amorphous Si3N4 surface with 4.3 NH2 nm⁻² and 4.3 NH nm⁻², reaction [C2H3O2]* + Ru(EtCp)(NC4H4) → EtCp* + [C2H3O2]Ru(NC4H4) (Ru(EtCp)(NC4H4) = (ethylcyclopentadienyl)(pyrrolyl)ruthenium) at a full inhibitor layer of acetic acid (bound by AcOH + NH2* → C2H3O2* + NH3; 4.3 per nm²), lateral cell area 1.16 nm², under 10 Pa of gas
functional: transition-state theory on rev-vdW-DF2//r2SCAN+rVV10
remark: not checked against measurements; from a constrained structure, not a true saddle; its edge-sharing tetrahedra may be unusually reactive; one patch of a glass that a learned potential made; the slab has a lower form; with estimated vibrations
decadic logarithm of the rate coefficient in s⁻¹ for reaction out of the adsorbed state at 250 °C: -40.0

reaction 3/2 Co(s) + O2(g) → 1/2 Co3O4(s)
functional: rev-vdW-DF2
remark: not checked against measurements
electronic contribution to the reaction energy: -4.09 eV
thermodynamic driving force as ΔG of reaction at 200 °C, each gas at 1 bar: -3.09 eV
thermodynamic driving force as ΔG of reaction at 300 °C, each gas at 1 bar: -2.89 eV
thermodynamic driving force as ΔG of reaction at 400 °C, each gas at 1 bar: -2.70 eV

unsupported 8-cation-layer (011) slab cleaved from ferroelectric o-HfO2 (Pca21), polar axis [001], HCl-covered surfaces (1 HCl/37 Å² each)
functional: r2SCAN+rVV10
remark: not checked against measurements; it may have no barrier to the lower form; only metastable
mean bond length of Cl bound to 1 cation (at the polarization's negative face): 2.37 Å
mean Bader charge of Cl bound to 1 cation (at the polarization's negative face): -0.64 e
avg. O bond length (O CN = 2, negative polar face): 2.01 Å
mean Bader charge on O atoms coordinated to 2 cations on the negatively poled surface: -1.26 e
avg. O bond length (O CN = 3, negative polar face): 2.08 Å
mean Bader charge on O atoms coordinated to 3 cations on the negatively poled surface: -1.29 e

pair of neutral Na and Sn atoms in vacuum, lowest state found, referenced to the free atoms
functional: scalar-relativistic Hartree-Fock
remark: not checked against measurements
interaction potential at an internuclear distance of 2 Å: 2.280 eV
interaction potential at an internuclear distance of 2.2 Å: 0.722 eV
interaction potential at an internuclear distance of 2.4 Å: -0.149 eV

H2O2 adsorbed on H-terminated Si(100)-(2×1) with one H per dimer atom, molecular adsorption, coverage 0.85 nm⁻²
functional: r2SCAN+rVV10
remark: at best metastable, as a reacted form is lower in r2SCAN+rVV10
net QTAIM charge of the adsorbate: -0.05 e
vacuum energy level shift on adsorption: 0.11 eV

amorphous SiO2 film surface with an areal OH density of 4.1/nm², pentanenitrile adsorbed, lateral cell area 1.45 nm², under 10 Pa of gas
functional: transition-state theory on r2SCAN+rVV10
remark: not checked against measurements; one patch of a glass that a learned potential made; the slab has a lower form
log10(θ) at adsorption-desorption equilibrium for the intact molecule, 250 °C, reactions ignored: -2.8

gaseous tetramethoxozirconium (Zr(OMe)4), Zr atom (bonded to 4 O), molecule in vacuo
functional: PBEsol ΔSCF on r2SCAN+rVV10 geometries
remark: its lab check passed, but lacked some of these elements; its calibration, in a metal, may not carry over; less sure for a transition metal in a compound
Zr 3d5/2 CEBE (vs. vacuum, calibrated to one measured line): 186.58 eV

monoclinic (P21/c) HfO2 with La on 6.25% of the cation sites and compensating vacancies on 1.56% of the O sites, stress-free, one quasi-random Hf30La2O63 cell
functional: r2SCAN+rVV10
mean static relative permittivity at constant strain: 18.1
lowest principal static κ at fixed strain: 15.1
intermediate principal static κ at fixed strain: 19.0
largest principal static dielectric constant at fixed strain: 20.1

clean TiN(100), reaction MoOCl4 → MoOCl3* + Cl*, lateral cell area 1.16 nm², under 10 Pa of gas
functional: transition-state theory on rev-vdW-DF2//r2SCAN+rVV10
remark: this method missed its lab check on sticking probabilities; other bonds change too; the adsorbed molecule has a nearly broken bond
Arrhenius activation energy at 250 °C, relative to the adsorbed state: 0.57 eV
decadic logarithm of the rate coefficient in s⁻¹ for reaction out of the adsorbed state at 250 °C: 7.0
log₁₀ of the forward reaction rate per surface site (s⁻¹) at 250 °C, back reaction ignored: 4.2

NiSi [Pnma], B trapped at a vacancy of Ni, B next to 4 Si and 1 Ni, including the vacancy's formation, B taken from B2H6 with release of H2, removed Ni referred to the pure element
functional: r²SCAN
remark: not checked against measurements
dissolution energy neglecting zero-point vibrations: 3.17 eV
ZPE-corrected solution energy: 2.82 eV

hydrogen interstitial (H_i) in amorphous In-Zn oxide with In:Zn = 1:3, averaged across samples
functional: HSE06
remark: a learned potential made the glass; not checked against measurements; the RPA puts such levels lower in energy
thermodynamic transition level (+1/-1) below EC (most favorable site per charge state, only hydride configurations at q = -1): -1.20 eV

low-density amorphous InGaZnO4 (5.24 g/cm³), O atom (bonded to 2 Ga and 1 Zn at 1.83 to 1.97 Å), quenched sample no. 5, free of defects
functional: r²SCAN
remark: such values missed their lab check; a learned potential made the glass
¹⁷O quadrupole coupling constant (C_Q): 4.74 MHz
η (EFG): 0.66